[r²SCAN] dinickel boride (No. 140): shear modulus = 113.7 GPa, Young's modulus = 300 GPa
[r2SCAN+rVV10] CmSI (No. 14): shear modulus = 22 GPa, Young's modulus = 57 GPa
[r2SCAN+U+rVV10] Ni2Mo3O8 (P63mc): shear modulus = 61 GPa, Young's modulus = 165 GPa
[GGA-PBEsol] CoPd2In3 (P-3m1): shear modulus = 27 GPa, Young's modulus = 77 GPa